Computed values

compound & system & method & distance from the P atom to its nearest neighbour, S (charge +5) [Å] & displacement of the P atom from the lattice site (charge +5) [Å] & distance from the P atom to its nearest neighbour, Sb (charge -1) [Å] & displacement of the P atom from the lattice site (charge -1) [Å] \\
\hline
stibnite Sb$_{2}$S$_{3}$ & P dopant on a S site ($\mathrm{P_{S}}$), Wyckoff 4c, CN = 3 (Sb), d$_{avg}$ = 2.72 Å & DD-RSH-CAM & 2.11 & 2.34 & 2.52 & 0.08 \\